Calculated properties

[r2SCAN] orthorhombic CoZrSi2 (space group Immm): E_form = -0.71 eV atom⁻¹
[r2SCAN] cubic FeTcHfSb (space group F-43m): E_form = -0.19 eV atom⁻¹